Simulation summary

Q: What does r2SCAN+rVV10 give for Y-doped polar orthorhombic Hf₀.₅Zr₀.₅O₂ (Pca2₁) with Y on 6.25% of cation sites and charge-compensating vacancies on 1.56% of O sites ((001) film, 0% epitaxial strain, one Hf₁₅Zr₁₅Y₂O₆₃ SQS supercell)?
A: The mean BEC of Y is 3.97 e, the mean BEC of Hf is 5.21 e, the mean BEC of Zr is 5.29 e and the mean BEC of O is -2.63 e.

Task: estimate the r2SCAN+rVV10 result for tetragonal (P42/nmc) ZrO2 with Y on 6.25% of the cation sites and compensating vacancies on 1.56% of the O sites (clamped to the polar phase's (001) plane at -1% biaxial strain, in its own lowest orientation, one quasi-random Zr30Y2O63 cell).
Answer: mean BEC of Y 4.00 e, mean BEC of Zr 5.41 e and mean BEC of O -2.71 e

Task: estimate the r2SCAN+rVV10 result for HfO₂, tetragonal, S.G. P42/nmc, cation sites 6.25% Y and 6.25% Ta (εxx = εyy = 0% referred to the polar phase's (001) plane, this phase's own lowest-energy orientation, one SQS realization, Hf₂₈Y₂Ta₂O₆₄) (remark: the tetragonal cell is distorted, and is tetragonal only on average).
Answer: mean BEC of Y 3.99 e, mean BEC of Hf 5.25 e, mean BEC of Ta 6.14 e and mean BEC of O -2.61 e

Task: estimate the r2SCAN+rVV10 result for Y-doped polar orthorhombic Hf₀.₅Zr₀.₅O₂ (Pca2₁) with Y on 12.5% of cation sites and charge-compensating vacancies on 3.12% of O sites ((001) film, 0% epitaxial strain, one Hf₁₄Zr₁₄Y₄O₆₂ SQS supercell).
Answer: mean BEC of Y 3.95 e, mean BEC of Hf 5.16 e, mean BEC of Zr 5.27 e and mean BEC of O -2.61 e

Task: estimate the r2SCAN+rVV10 result for ZrO₂, tetragonal, S.G. P42/nmc, cation sites 6.25% Y and 6.25% Ta (εxx = εyy = -2% referred to the polar phase's (001) plane, this phase's own lowest-energy orientation, one SQS realization, Zr₂₈Y₂Ta₂O₆₄).
Answer: mean BEC of Y 4.02 e, mean BEC of Zr 5.45 e, mean BEC of Ta 6.14 e and mean BEC of O -2.70 e

Task: estimate the r2SCAN+rVV10 result for (Y, Ta) co-doped monoclinic Hf₀.₅Zr₀.₅O₂ (P21/c) with 12.5% Y and 12.5% Ta on the cation sites (cell and ions relaxed to zero stress, single Hf₁₂Zr₁₂Y₄Ta₄O₆₄ SQS cell).
Answer: mean BEC of Y 3.94 e, mean BEC of Hf 5.21 e, mean BEC of Zr 5.27 e, mean BEC of Ta 6.25 e and mean BEC of O -2.60 e

Task: estimate the r2SCAN+rVV10 result for monoclinic HfO₂, space group P21/c, doped with yttrium (6.25% of cation sites) and containing 1.56% compensating oxygen vacancies (εxx = εyy = -1% referred to the polar phase's (001) plane, this phase's own lowest-energy orientation, one SQS realization, Hf₃₀Y₂O₆₃).
Answer: mean BEC of Y 3.93 e, mean BEC of Hf 5.11 e and mean BEC of O -2.56 e